Simulation summary

| Crystal | Space group | Method | Mean radius of the first coordination shell around the hydrogen site [angstrom] |
|---|---|---|---|
| Li2AgH3 | C2/m | GGA-PBE | 2.053 |